Computed values

When tetragonal Fe6 H1 Ti6 (#123) (double counting: fixed, bands: r2scan, kelvin: 600) is calculated with r2SCAN+DMFT at 600 K with a fixed double counting (remark: with mostly assumed scattering), the κe(600 K) from paramagnetic DMFT is 19.8 W m-1 K-1. We ran r2SCAN+DMFT at 600 K with a fixed double counting on Mn4Al3Si5 (P2) (double counting: fixed, bands: r2scan, kelvin: 600) (remark: with mostly assumed scattering) and found that its κe(600 K) from paramagnetic DMFT is 3.0 W m-1 K-1. We ran r2SCAN+DMFT at 600 K with a fixed double counting on cubic Co1 Mg1 (#227) (double counting: fixed, bands: r2scan, kelvin: 600) (remark: with mostly assumed scattering) and found that its κe(600 K) from paramagnetic DMFT is 13.5 W m-1 K-1. We ran r2SCAN+DMFT at 600 K with a fixed double counting on hexagonal Co1 Sn1 Y1 (#189) (double counting: fixed, bands: r2scan, kelvin: 600) (remark: with mostly assumed scattering) and found that its κe(600 K) from paramagnetic DMFT is 16.0 W m-1 K-1.